First-principles data

crystal	space group	system	functional	result
C3NbTa2(10-10) surface	No. 164	11.0 Å thick	DFT-PBE	E_surf 3.25 J/m²
SeTeW	No. 186	-	HSE06@PBE	calculated bandgap energy 1.17 eV